Calculations on amorphous Sb40Si22Se38 with r2SCAN with HSE06's shift (remark: a learned potential made the glass; this method missed its lab check) yield a refractive index at a wavelength of 1550 nm of 3.461.